First-principles data

evGW0@r2SCAN predicts that MgHN (Ama2) has a calculated max. energy gap near EF of 4.722 eV and a calculated E_LUMO − E_HOMO of 4.722 eV.

DFT (r2SCAN) gives a substitutional yttrium impurity at the scandium site in a sheet of scandium iodide (1-in-8 replacement) a calculated max. energy gap near EF of 2.594 eV and a calculated E_LUMO − E_HOMO of 2.594 eV.

DFT (LDA) predicts that a substitutional gold impurity at the titanium site in titanium trisulfide (#11) (1-in-8 replacement) has a calculated max. energy gap near EF of 0.360 eV and a calculated E_LUMO − E_HOMO of 0.000 eV. When undoped TiS3 (P21/m) is measured, the band gap is 1.3 eV.

DFT (r2SCAN) predicts that a neutral tin-on-selenium antisite defect in K₂SnSeTe (#2) (cell size N_atoms = 30) has a calculated max. energy gap near EF of 0.523 eV and a calculated E_LUMO − E_HOMO of 0.523 eV.

revTPSS gives Mg₃InAlN₄ (#9) a calculated max. energy gap near EF of 1.194 eV and a calculated E_LUMO − E_HOMO of 1.194 eV.

HISS gives Ga₄Al₂P₃Sb₃ (#156) a calculated max. energy gap near EF of 0.470 eV and a calculated E_LUMO − E_HOMO of 0.470 eV.

hybrid DFT (HSE06) predicts that a neutral sulfur self-interstitial in Li₂CoGeS₄ (#7) (cell size N_atoms = 32) has a calculated max. energy gap near EF of 2.443 eV, a calculated E_LUMO − E_HOMO of 2.443 eV, a total spin magnetic moment of the cell of 10 μB and a maximum local spin moment of 2.543 μB.

hybrid DFT (HSE06) predicts that Cd2HgSTe2 (I-4m2) has a calculated max. energy gap near EF of 0.826 eV and a calculated E_LUMO − E_HOMO of 0.826 eV.

WC predicts that Cs₂NaAuF₆ (#139) has a calculated max. energy gap near EF of 3.259 eV and a calculated E_LUMO − E_HOMO of 1.020 eV.

GW (G₀W₀@PBEsol) predicts that a neutral Ga-on-Al antisite in Ga3AlSe2S2 (P3m1) (32-atom cell) has a calculated max. energy gap near EF of 2.058 eV and a calculated E_LUMO − E_HOMO of 2.058 eV.

DFT (r2SCAN) gives Cd substituting for Mn in MnZn2WO6 (R3) (1 in 4) (remark: not the ground state) a calculated max. energy gap near EF of 1.489 eV and a calculated E_LUMO − E_HOMO of 1.489 eV.

DFT (r2SCAN) predicts that a substitutional chromium impurity at the copper site (site 2 of 2) in SrCaCu₂F₈ (#82) (1-in-8 replacement) has a calculated max. energy gap near EF of 1.871 eV and a calculated E_LUMO − E_HOMO of 0.020 eV.

HISS gives a neutral selenium-site vacancy in a sheet of HfSeHBr (cell size N_atoms = 36) a calculated max. energy gap near EF of 1.766 eV and a calculated E_LUMO − E_HOMO of 1.766 eV.

hybrid DFT (HSE06) gives a neutral strontium-site vacancy in SrAgVO₄ (#11) (cell size N_atoms = 28) a calculated max. energy gap near EF of 2.727 eV, a calculated E_LUMO − E_HOMO of 0.935 eV, a total spin magnetic moment of the cell of 0.000 μB and a maximum local spin moment of 0.478 μB.

hybrid DFT (HSE06) gives a substitutional nitrogen impurity at the oxygen site in cesium auride oxide (#194) (1-in-6 replacement) a calculated max. energy gap near EF of 1.342 eV, a calculated E_LUMO − E_HOMO of 1.342 eV, a total spin magnetic moment of the cell of 1 μB and a maximum local spin moment of 0.941 μB.

DD-RSH-CAM gives a neutral sulfur-site vacancy (next to 3 Cd and 1 Mg) in MgCd₆ZnS₈ (#111) (cell size N_atoms = 32) a calculated max. energy gap near EF of 2.719 eV and a calculated E_LUMO − E_HOMO of 2.719 eV.